Compound; Space group; Case; Method; Remark; Result
Nb12CuPb3; Fm-3; -; optPBE-vdW; -; DOS within ~0.4 eV of EF 1.261 states/eV per atom
InCuS2; -; (010)-oriented slab, about 8 Å thick (on the ordered crystal's own axes), with Se for the outermost S; HISS; -; computed lowest direct band-gap energy E_dir 2.239 eV
AlZnBaSi2; I-4m2; substitutional cobalt on the silicon site, 25% Co; OFR2; -; DOS within ~0.4 eV of EF 0.465 states/eV per atom
PtCu5Zn6; Immm; (001) surface, 17.2 Å film; r2SCAN; -; DOS within ~0.2 eV of EF 0.292 states/eV per atom
Tl2MoNaF6; Fm-3m; substitutional indium on the thallium site, 1 in 6; DD-r2SCANH; -; "computed largest Eg near the Fermi energy 4.659 eV; computed HOMO-LUMO gap 4.659 eV; total spin moment per cell 9 μB; highest spin magnetic moment among all atomic sites 2.020 μB"
InSbSe3; -; substitutional lead on the indium site in a sheet, 14.3% Pb; HSE06; doubtful; VBM depth below vacuum 5.9 eV
BiCdKCl6; P312; neutral fluorine in an interstitial position, 27-atom cell; PBEsol; -; "total spin moment per cell 1 μB; highest spin magnetic moment among all atomic sites 0.414 μB"
Sn3SrBa4O12; Im-3m; neutral missing oxygen atom (next to 2 Sn), 40-atom cell; PBEsol; -; DOS within ~0.4 eV of EF 0.701 states/eV per atom
Sc2Al3Ge2; -; (100) film, about 10 Å thick (on the ordered crystal's own axes), with Ga for the outermost Al; LDA; -; workfunction 4.2 eV
AsP3; -; two-dimensional crystal; HSE12s; doubtful; VBM depth below vacuum 6.4 eV
Sc3Se; Pnma; neutral scandium self-interstitial, 32-atom cell, Se-rich; r2SCAN+D3(BJ); -; ΔEf 3.9 eV
Pd3NaGe2; Imma; substitutional cadmium on the palladium site (site 2 of 2), 1 in 18; PBEsol; -; DOS within ~0.4 eV of EF 0.265 states/eV per atom
fluorite-type PtSn2; Fm-3m; Al substituting for Pt, 1 in 8; OFR2; doubtful: it includes the strain energy of another functional's geometry; energy of substitution 2.0 eV
In3Ga2Te5; C2/m; Sb substituting for In (site 1 of 2), 16.7% Sb; PBEsol; -; DOS within ~0.4 eV of EF 0.413 states/eV per atom
Ni3La4O8; Fmmm; -; PBEsol; -; DOS within ~0.4 eV of EF 0.328 states/eV per atom
Ag2Te2Se; P-1; substitutional lead on the silver site (next to 3 Ag and 5 Te), 1 in 12; r2SCAN; -; computed HOMO-LUMO gap 0.000 eV
WV8; I4/mmm; substitutional chromium on the vanadium site (14-fold site), 1 in 24; PBEsol; -; DOS within ~0.4 eV of EF 1.383 states/eV per atom
W3VS7Te; P3m1; neutral S vacancy (site 4 of 7), 36-atom cell; HSE06+D3(BJ); -; "DOS within ~0.4 eV of EF 0.050 states/eV per atom; spin polarisation near the Fermi level -28.41 %; total spin moment per cell 2.997 μB; highest spin magnetic moment among all atomic sites 1.024 μB"
Ni6ScSi6; P-31m; substitutional copper on the nickel site, 1 in 18; r2SCAN; -; DOS within ~0.4 eV of EF 0.464 states/eV per atom
Ta2N; P-31m; substitutional oxygen on the nitrogen site (site 2 of 2), 16.7% O; PBEsol; -; DOS within ~0.4 eV of EF 0.435 states/eV per atom
SrGeS3; Pm-3m; -; r2SCAN; -; volume per atom 22 Å³/atom
Ni3CoFe2; P-3m1; (10-10) surface, 8.5 Å film; LDA; -; "DOS within ~0.2 eV of EF 1.207 states/eV per atom; spin polarisation near the Fermi level -61.19 %; highest spin magnetic moment among all atomic sites 2.751 μB"
hexagonal ZrO; -; (10-11) surface, 10.4 Å film; LDA; -; computed energy band gap 0.0 eV
Sc6Sb5Te; C2/m; (010) surface, 12.3 Å film; HSE06; -; workfunction 4.0 eV